DFT results

compound & symmetry & method & result \\
\hline
Ti3VO6 & #148 & DFT (r2SCAN) & shear modulus 86 GPa; Young's modulus 228 GPa \\
SrLaMnAlO6 & #216 & hybrid DFT (HSE06) & calculated band-gap energy 3.1 eV \\